Simulation summary

| Formula | Space group | System | Theory | Result |
|---|---|---|---|---|
| hafnium tantalum vanadium oxide (HfTa4VO3) | Pmmn | - | PBE | maximum local moment m_max 0.90 μB; μ0M 0.00 T; modulus of the electron spin polarization P(EF) 0.0 %; lowest energy among non-FM spin configurations, referenced to FM -42 meV per magnetic atom |
| thallium silver copper telluride (TlAg2CuTe2) | C2/m | - | r²SCAN+rVV10 | heat of formation -0.12 eV atom⁻¹ |
| (NS2Cl2)2(S2O3) | P1 | - | r²SCAN+D3 | magnetization M 0.00 μB per atom |
| calcium yttrium telluride (Ca2Y2Te5) | R-3m | - | r²SCAN+rVV10 | heat of formation -1.75 eV atom⁻¹ |
| strontium lanthanum gallium oxide (SrLa2Ga2O7) | I4/mmm | - | r²SCAN, harmonic | minimum optical phonon frequency at q = 0 (r2SCAN, imaginary given as negative) 79 cm-1; r2SCAN frequency of the highest-lying Γ phonon before the LO-TO correction 714 cm-1; lowest wavenumber of the cell-doubling phonons calculated with r2SCAN (negative if imaginary) -49 cm-1; frequency of the most unstable phonon mode from r2SCAN (negative, or 0 if all modes are stable) -49 cm-1; ω_max (r2SCAN) 769 cm-1 |
| tantalum manganese cobalt germanide (TaMn4Co10Ge5) | R-3m | - | r2SCAN | maximum local moment m_max 3.31 μB; μ0M 1.13 T; modulus of the electron spin polarization P(EF) 94 %; lowest energy among non-FM spin configurations, referenced to FM 14 meV per magnetic atom |
| barium molybdenum sulfide (BaMoS4) | I4_1/a | - | r2SCAN | heat of formation -1.19 eV atom⁻¹ |
| nickel manganese vanadium oxide (Ni2Mn3V3O12) | P1 | - | r²SCAN+rVV10 | magnetization M 0.60 μB per atom |
| thallium scandium oxide (TlScO2) | R-3m | no spin | r²SCAN+rVV10 | crystallographic density Dx 8.11 g cm⁻³; atomization energy per atom 5.68 eV atom⁻¹ |
| thallium tin iodide (Tl6SnI10) | P-31c | - | HSE06 | computed direct band gap 1.41 eV |
| BaPbF4 | P4/nmm | - | HSE06+D3 | computed direct band gap 5.30 eV; crystallographic density Dx 6.75 g cm⁻³; decomposition energy ΔEd (compound minus competing phases) 47 meV per atom |
| thallium cadmium tin selenide (Tl2CdSnSe4) | P4/nbm | - | r²SCAN+rVV10 | magnetization M 0.00 μB per atom |
| BaYCuCoO5 | P4mm | - | r²SCAN+rVV10 | maximum local moment m_max 2.55 μB; μ0M 0.00 T; lowest energy among non-FM spin configurations, referenced to FM -181 meV per magnetic atom |
| OsN2Br2 | Fmm2 | - | rev-vdW-DF2 | volume per atom 22.1 Å3/atom |
| Na6(C2)(CN2)2 | C2/m | - | HSE06 | computed band gap 4.72 eV |
| potassium niobium oxide (K3NbO4) | I-42m | - | r2SCAN | volume per atom 19.9 Å3/atom |